{"formula": "amorphous In-Ga-Zn oxide (In:Ga:Zn = 1:3:6)", "case": "Ga atom (neighbours O at 1.85, 1.88 and 1.92 Å; H at 1.56 Å; nearest metal Zn at 2.88 Å; 1.56 Å from the defect) at interstitial H (charge -1; as H on metal; nearest metals Ga at 1.6 Å, Zn at 2.1 Å, In at 2.7 Å, Zn at 3.2 Å and Ga at 3.3 Å)", "xc": "LAK ΔSCF on r²SCAN geometries", "remark": "not checked against measurements; a learned potential made the glass; usually not the lowest form at this charge; includes a lasting rearrangement of the glass; without the cell's charged background, about 0.2 eV higher per unit of positive charge", "ΔEB(Ga 2p) with respect to the pristine-film Ga average [eV]": 0.10}